Compound & Case & Method & Remark & Result \\
\hline
amorphous SiO₂ with 4.1 OH per 100 Å² of surface & reaction O-H* + Hf(MeCp)2Me(OMe) → O-Hf(MeCp)2Me* + MeOH (Hf(MeCp)2Me(OMe) = methoxo(methyl)bis(methylcyclopentadienyl)hafnium) at a full inhibitor layer of trimethoxy(propyl)silane (bound by Si(nPr)(OMe)3 + H* → SiC5H13O2* + CH4O; 2.8 per nm²), less one molecule per cell,, 1.45 nm² cell, gas at 10 Pa & transition-state theory on r2SCAN+rVV10 & not checked against measurements; a spectator ligand has slipped on or left its metal; one patch of a glass that a learned potential made; the slab has a lower form; with estimated vibrations & lg(r_net / s⁻¹) per site, competing pathways excluded, T = 150 °C -4.7; lg(r_net / s⁻¹) per site, competing pathways excluded, T = 250 °C -4.7; lg(r_net / s⁻¹) per site, competing pathways excluded, T = 350 °C -4.7 \\
amorphous Si3N4 with 4.3 NH2 and 4.3 NH per nm² & reaction N-H* + Si(nPr)(OMe)3 → N-Si(nPr)(OMe)2* + MeOH (Si(nPr)(OMe)3 = trimethoxy(propyl)silane), 1.16 nm² cell, gas at 10 Pa & transition-state theory on optB88-vdW//r2SCAN+rVV10 & r2SCAN+rVV10 missed its lab check on sticking probabilities; its edge-sharing tetrahedra may be unusually reactive; one patch of a glass that a learned potential made; the slab has a lower form & lg(r_net / s⁻¹) per site, competing pathways excluded, T = 150 °C -7.8; lg(r_net / s⁻¹) per site, competing pathways excluded, T = 250 °C -7.2; lg(r_net / s⁻¹) per site, competing pathways excluded, T = 350 °C -6.8; lg(r_net / s⁻¹) per site, competing pathways excluded, T = 450 °C -6.5 \\